First-principles data

At the DFT (PBEsol) level, Al4CN2O (I-42m, No. 121) shows an E_form of -1.38 eV/atom.
At the r2SCAN meta-GGA level, YAlGeO5 (Pbam) (+4.5% biaxial strain in the (010) plane, other dimensions held) shows an electron band mass of 0.42 m_0.
According to r2SCAN meta-GGA, lead metastannate (PbSnO3) (I4/m, No. 87) (at 5 GPa) has a lattice constant a of 12.48 Å, a unit-cell edge length c of 3.931 Å, a density ρ of 8.107 g/cc, a mean NN distance of 2.018 Å and a Sn-site bond length averaged over the 6 nearest neighbours of 2.099 Å. Experiment gives PbSnO3 (phase not stated) at ambient pressure a density of 8.1 g/cm³.
At the HSE06 hybrid DFT level, Hf5Fe4Cu intermetallic (P4/mmm, No. 123) shows a volume of 15.7 A^3/atom.